Calculated properties

## the reaction CCCHCHCCC* → CCHCHCC* + C2* on Ru(0001)
rev-vdW-DF2 results
remark: this method missed its lab check; the barrier may be too low, as DFT didn't follow the whole path
intrinsic activation energy of the surface step, from the adsorbed reactant: 1.16 eV

## dissociation of adsorbed AlH₂Cl into adsorbed AlHCl and H on Mo(110)
r2SCAN+rVV10//rev-vdW-DF2 results
remark: the same calculation in rev-vdW-DF2 missed its lab check
intrinsic activation energy of the surface step, from the adsorbed reactant: 0.02 eV
apparent activation barrier, referenced to the gas-phase reactant: -3.43 eV

## the reaction Zn(C2H5)(hfac)* → Zn(C2H5)* + hfac* on Rh(111), hfac: hexafluoroacetylacetonate
r2SCAN+rVV10//rev-vdW-DF2 results
remark: the same calculation in rev-vdW-DF2 missed its lab check; the slab's lower magnetic state isn't used
intrinsic activation energy of the surface step, from the adsorbed reactant: 0.34 eV
apparent activation barrier, referenced to the gas-phase reactant: -3.05 eV

## the reaction Mo(NH3)(CO)* → Mo(CO)* + NH3* on Mo/N-terminated β-Mo2N(001)
r2SCAN+rVV10//rev-vdW-DF2 results
remark: the same calculation in rev-vdW-DF2 missed its lab check
intrinsic activation energy of the surface step, from the adsorbed reactant: 1.17 eV